When initially bare 4H-SiC(11$\bar{2}$0) after adsorption of 3.7 HF per nm² (1.07 nm² cell) is calculated with r2SCAN+rVV10 (remark: from a provisional projection), the F-Si ICOHP (avg.), added F attached to 1 Si is -8.61 eV and the mean F-Si bond order (ICOBI) for added F bonded to 1 Si is 0.65.